Calculated properties

GGA-PBEsol gives the (010) surface of SnGeTe3 (Ima2) (12.6 Å film) a surface energy γ of 0.20 J/m².
PET-MAD-S 1.6 (machine-learned potential) predicts that the (100) surface of BaPtPdIn2 (P4/nmm) (9.5 Å film) (remark: doubtful: the cells may differ in a second way, such as a distortion that only some of them made, so their differences needn't come from the stated change) has a surface energy γ of 0.78 J/m².
r2SCAN+SOC predicts that a (100) slab of strontium palladium indium silicide (SrPd2InSi) (P4/nmm) (slab thickness = 4.3 Å) has a surface energy γ of 0.91 J/m².
GGA-PBEsol gives a (100) slab of lanthanum silver oxide (La2Ag2O5) (C2/m) (slab thickness = 18.4 Å) a surface energy γ of 0.61 J/m².
GGA-PBEsol gives a (110) slab of iron cobalt antimonide (FeCoSb4) (P2/m) (slab thickness = 8.4 Å) (remark: doubtful) a surface energy γ of 0.99 J/m².
r²SCAN predicts that a (110) slab of La-Y-Al compound LaY5Al4 (P4/mmm) (slab thickness = 10.0 Å) has a surface energy γ of 1.06 J/m².
rev-vdW-DF2 gives B2CRh2Y(100) (I4/mmm) (slab thickness = 5.6 Å) (remark: doubtful: it includes the strain energy of another functional's geometry) a surface energy γ of 2.23 J/m².
PET-MAD-S 1.6 (machine-learned potential) predicts that the (0001) surface of Ag3Te (P63/mmc) (9.5 Å film) has a surface energy γ of 0.62 J/m².
HISS gives ordered In0.5Ga0.5P0.5As0.5(010) (Pmm2) (slab thickness = 10.2 Å) (remark: doubtful: it includes the strain energy of another functional's geometry) a surface energy γ of 0.73 J/m².
HISS predicts that a (10-11) slab of Ta-Nb-Co compound Ta3Nb4Co6 (R-3m) (slab thickness = 8.4 Å) (remark: doubtful: it includes the strain energy of another functional's geometry) has a surface energy γ of 3.29 J/m².
vdW-DF2 predicts that a (10-10) slab of Mo-Co compound MoCo5 (P-62m) (slab thickness = 3.8 Å) (remark: doubtful: it includes the strain energy of another functional's geometry) has a surface energy γ of 2.14 J/m².
r²SCAN gives a (11-20) slab of BaNiF6 (barium hexafluoronickelate(IV)) (R-3m) (slab thickness = 7.3 Å) a surface energy γ of 0.29 J/m².
HSE gives As2Ga3P(010) (Cmc21) (slab thickness = 10.2 Å) a surface energy γ of 0.58 J/m².
vdW-DF2 gives GeOZr3(110) (Cmcm) (slab thickness = 10.1 Å) (remark: doubtful: it includes the strain energy of another functional's geometry) a surface energy γ of 1.44 J/m².
r2SCAN+SOC gives a (0001) slab of Au-Ag-Zn compound Au2AgZn4 (R-3m) (slab thickness = 13.8 Å) a surface energy γ of 0.93 J/m².
optB88-vdW gives the (001) surface of Ag8Al (I4/mmm) (6.1 Å film) (remark: doubtful: it includes the strain energy of another functional's geometry) a surface energy γ of 1.18 J/m².
SG4 predicts that a (001) slab of Au-In-Bi compound Au3In2Bi2 (C2/m) (slab thickness = 5.7 Å) (remark: doubtful: it includes the strain energy of another functional's geometry) has a surface energy γ of 0.34 J/m².
LDA predicts that the (001) surface of Nb6WMo5 (Immm) (20.3 Å film) (remark: doubtful: it includes the strain energy of another functional's geometry) has a surface energy γ of 3.07 J/m².
PET-OMat-S (machine-learned potential) gives a (110) slab of Zr-Ti-Ag compound ZrTiAg (I4mm) (slab thickness = 8.7 Å) a surface energy γ of 1.59 J/m².
r²SCAN gives the (100) surface of Ag3Al (C2/m) (10.0 Å film) a surface energy γ of 1.11 J/m².
r²SCAN predicts that a (110) slab of Ti-Mn-Cu compound Ti5Mn4Cu (P4/mmm) (slab thickness = 6.3 Å) (remark: doubtful) has a surface energy γ of 1.93 J/m².
GGA-PBEsol predicts that a (001) slab of Ti-Co-Ni compound Ti5Co6Ni (Immm) (slab thickness = 11.8 Å) has a surface energy γ of 2.41 J/m².
r²SCAN predicts that a (110) slab of Ca-Y-Rh compound CaY4Rh5 (P4/mmm) (slab thickness = 9.6 Å) has a surface energy γ of 1.37 J/m².
r²SCAN predicts that a (110) slab of Mg-Hf-Ag compound Mg5HfAg4 (P4/mmm) (slab thickness = 6.7 Å) has a surface energy γ of 1.04 J/m².
GGA-PBEsol predicts that the (001) surface of HfGe (Fm-3m) (5.4 Å film) has a surface energy γ of 1.11 J/m².
GGA-PBEsol gives a (11-20) slab of barium strontium platinum germanide (BaSrPtGe) (R3m) (slab thickness = 4.4 Å) a surface energy γ of 0.62 J/m².
GGA-PBEsol predicts that a (100) slab of titanium tin carbide (Ti3SnC) (P4/mbm) (slab thickness = 5.9 Å) has a surface energy γ of 2.33 J/m².
r²SCAN gives a (110) slab of La-Au-Sn compound LaAuSn (F-43m) (slab thickness = 4.9 Å) a surface energy γ of 1.03 J/m².
r²SCAN predicts that Ba2CaCu2O6Zn(101) (P4/mmm) (slab thickness = 11.0 Å) has a surface energy γ of 0.78 J/m².
MEAM (force field) gives a (11-20) slab of Pt-Ni compound PtNi3 (R-3m) (slab thickness = 3.9 Å) a surface energy γ of 1.88 J/m².
SevenNet-l3i5 (machine-learned potential) predicts that a (100) slab of Rh-Co compound Rh4Co (C2/m) (slab thickness = 11.4 Å) has a surface energy γ of 2.04 J/m².
mBEEF predicts that the (100) surface of HfTi2Al2 (P4/mbm) (3.7 Å film) (remark: doubtful: it includes the strain energy of another functional's geometry) has a surface energy γ of 2.02 J/m².